Calculated properties

cyclo[C(CH2CH2)CHCHCHCHCH]_ads → cyclo[C(CHCH2)CHCHCHCHCH]_ads + H_ads at the ruthenium (10-15) surface / RPBE//rev-vdW-DF2 / activation energy from the adsorbed reactant 0.55 eV